LC-ωPBE-D3(BJ)/SMD//B3LYP-D4 gives the cleavage of the Si–Ge bond by HF in water for the SiH(GeH3)F-GeH3 cluster model of SiGe (microsolvated by 3 extra waters, 1 mol/L etchant, associative route) (remark: this method missed its lab check; ωB97M-V's barriers for Ge and SiGe are far above those from measured etch rates) a Gibbs energy barrier at 25 °C (largest rise from the reactants or any minimum reached first) of 89.4 kJ/mol and a log10 of the Eyring rate per bond in s⁻¹ (25 °C, 1 mol/L of etchant) of -2.9.
PBE0-D3(BJ)/SMD//B3LYP-D4 gives the aqueous cleavage of the Si-Si bond of SiH(OH)-SiH2 in the ring SiH(OH)(SiH2)5 (a cluster model of amorphous silicon) by OH⁻ (3 further explicit waters, etchant at 1 mol/L, associative path) (remark: this method missed its lab check) a Gibbs energy barrier at 25 °C (largest rise from the reactants or any minimum reached first) of 61.3 kJ/mol and a log10 of the Eyring rate per bond in s⁻¹ (25 °C, 1 mol/L of etchant) of 2.1.
LC-ωPBE-D3(BJ)/SMD//B3LYP-D4 predicts that H2PO4⁻-mediated Al–O bond scission in the Al2O3 model cluster Al(OH)2(H2O)-OAl(OH)2(H2O) in water (microsolvated by 3 extra waters, 1 mol/L etchant, metal binds the entering ligand first) (remark: this method missed its lab check; the metal has fewer neighbors than in many solids, so may react far more easily than its film; the metal may hold too few waters; ωB97M-V's barriers on metals are below measured ones; forms with a further bridge, which can be much lower, were left out) has a Gibbs energy barrier at 25 °C (largest rise from the reactants or any minimum reached first) of 32.1 kJ/mol and a log10 of the Eyring rate per bond in s⁻¹ (25 °C, 1 mol/L of etchant) of 7.2.
DLPNO-CCSD(T)/CBS//B3LYP-D4 plus ωB97M-V/SMD solvation gives the cleavage of the Si–O bond by H3PO4 in water for the SiF3-OSiH3 cluster model of SiO2 (1 further explicit water, etchant at 1 mol/L, a second alternative to the lowest path found, associative path) (remark: this method missed its lab check) a Gibbs energy barrier at 25 °C (largest rise from the reactants or any minimum reached first) of 65.7 kJ/mol.
ωB97M-V/C-PCM//B3LYP-D4 gives the hydrolysis of the Si-Si bond in SiH(SiH3)2-SiH3 (a cluster model of silicon) in aqueous solution (associative reaction in pure water with 6 more waters included explicitly) (remark: this method missed its lab check) a Gibbs energy barrier at 25 °C (largest rise from the reactants or any minimum reached first) of 149.9 kJ/mol and a log10 of the Eyring rate per bond in s⁻¹ (25 °C, in pure water) of -13.5.
r2SCAN-D4/SMD//B3LYP-D4 predicts that the Si-Si bond oxidation of SiH(OSiH3)2-SiH3 (cluster model of silicon's native oxide) by H2O2 with HF in aqueous solution (extra explicit H2O: 3, etchant: 1 M and preassociated, oxidation: single-step) (remark: this method missed its lab check) has a Gibbs energy barrier at 25 °C (largest rise from the reactants or any minimum reached first) of 57.0 kJ/mol and a log10 of the Eyring rate per bond in s⁻¹ (25 °C, 1 mol/L of preassociated etchant) of 2.8.
ωB97M-V/C-PCM//B3LYP-D4 gives the rupture of the Si–N bond of SiF3-N(SiH3)2 (a molecular model of silicon nitride) by a water molecule aided by the H2PO4⁻ anion under aqueous conditions (microsolvated by 3 extra waters, 1 mol/L etchant, associative route) (remark: this method missed its lab check; another of the molecules may react from a side branch more easily; another path, with a much lower barrier, may be taken instead; ωB97M-V's Si-N barriers are far below those from measured etch rates) a Gibbs energy barrier at 25 °C (largest rise from the reactants or any minimum reached first) of 42.1 kJ/mol and a log10 of the Eyring rate per bond in s⁻¹ (25 °C, 1 mol/L of etchant) of 5.4.
PBE0-D3(BJ)/SMD//B3LYP-D4 predicts that the aqueous cleavage of the Si-H bond of SiH(GeH3)2-H (a cluster model of SiGe) by water (helped by NH3) (3 further explicit waters, etchant at 1 mol/L, associative path) (remark: this method missed its lab check; rough, as its top isn't a saddle) has a Gibbs energy barrier at 25 °C (largest rise from the reactants or any minimum reached first) of 97.1 kJ/mol and a log10 of the Eyring rate per bond in s⁻¹ (25 °C, 1 mol/L of etchant) of -4.2.